Calculated properties

- Sc<sub>2</sub>ZrO<sub>4</sub>F<sub>2</sub> (space group Pbca): r2SCAN+rVV10 density 4.71 g/cm³, energy above competing phases 45 meV/atom, cohesive energy 7.04 eV/atom
- Sr2MnTc3O9 (space group Pnma): r2SCAN+U density 6.23 g/cm³, energy above competing phases 41 meV/atom
- Li<sub>2</sub>PdH<sub>2</sub> (space group I4/mmm): r²SCAN density 4.15 g/cm³, energy above competing phases -26 meV/atom, cohesive energy 2.85 eV/atom, states at Fermi level 0.07 per eV per atom
- hexagonal Mn<sub>5</sub>Ge<sub>3</sub> (space group P6<sub>3</sub>/mcm): GGA-PBEsol density 7.88 g/cm³, energy above competing phases 67 meV/atom, states at Fermi level 0.70 per eV per atom